Compound, Space group, Method, Result
Cs2PdBr4, P4/mmm, r2SCAN+rVV10, average volume of cesium atoms by Bader partitioning 38.1 Å³; average volume of palladium atoms by Bader partitioning 25.8 Å³; average volume of bromine atoms by Bader partitioning 38.9 Å³
orthorhombic C2H7N7, #62, r2SCAN+rVV10, closest H–N contact distance 1.02 Å; closest C–H contact distance 1.09 Å; closest C–N contact distance 1.31 Å; N–N nearest-neighbor distance 1.31 Å
trigonal MnSnTeO6, #163, r2SCAN+U, theoretical minimum direct band gap 1.99 eV; theoretical band-gap energy (incl. SOC) 2.00 eV
hexagonal ScFe6Ge6, #191, r2SCAN meta-GGA, unscreened plasma energy of the conduction electrons 2.20 eV; minimum unscreened plasma energy over polarizations 2.11 eV; lowest plasmon energy 18.73 eV; solar-weighted absorptance of an optically thick sample 46 %; luminous transmittance of a 10 nm thick film 22 %; hyperbolic spectral bandwidth Δ(ħω) 0.00 eV
triclinic Co2RhSe4, #2, r2SCAN meta-GGA, closest Co–Se contact distance 2.36 Å; closest Rh–Se contact distance 2.49 Å
Ti2RhIr5, Pbam, r2SCAN meta-GGA, L* 83; CIE 1976 a* coordinate -1; yellowness (b*) -4; chroma in the CIE L*a*b* colour space 4
TlNpGeSe3, P21/m, r2SCAN+rVV10, energy above the convex hull 67 meV per atom; energy of cohesion 4.18 eV/atom; density 7.14 g/cm³; formation energy E_f calculated with spin–orbit coupling (SOC) -0.879 eV/atom
BaCa2Pd9, R-3m, r2SCAN meta-GGA, 400–700 nm absorption cross section per volume of a sphere in water in the small-particle limit 19 μm²/μm³; 700–1350 nm absorption cross section per volume of a sphere in water in the small-particle limit 5.5 μm²/μm³